Simulation summary

Calculations on a polar o-phase (Pca21) ZrO2 (001) film with 6 layers of metal ions and vacuum on both sides (polar axis c, with 2 NH3 taken up on each face per 27 Å² cell, faces named by its polarization as cut) with one-shot HSE06 on r²SCAN+rVV10 orbitals and geometries (remark: not checked against measurements; the film left that phase as it relaxed, and what it became depends on the search; rough, as the bare film leaves this phase) yield a ΔE_ads per NH3 vs. the bare slab (exothermic if negative) of -0.694 eV.
Calculations on a polar o-phase (Pca21) HfO2 (011) film with 8 layers of metal ions and vacuum on both sides (polar axis c, with 1 × (O replaced by NH) on each face per 37 Å² cell) with r²SCAN on r²SCAN+rVV10 geometries (remark: not checked against measurements; includes the effect of the field from its faces' net charge; it may have no barrier to the lower form; rough, as the bare film leaves this phase; only metastable) yield an E_sub per O replaced by NH (referenced to the clean slab, NH3 consumed, H2O formed, negative if favored) of 1.986 eV.
With PBEsol on r²SCAN+rVV10 geometries, we obtain for a free-standing (001) film of 6 cation layers cut from polar orthorhombic (Pca21) Hf0.5Zr0.5O2 (polar axis c, Hf and Zr in alternate planes, with 2 × (O replaced by 2 F) on each face per 26 Å² cell, faces named by its polarization as cut) (remark: not checked against measurements; the film left that phase as it relaxed, and what it became depends on the search; rough, as the bare film leaves this phase) an energy of the exchange reaction between the bare film and HF, evolving H2O, per O replaced by 2 F (negative if exothermic) of -2.428 eV.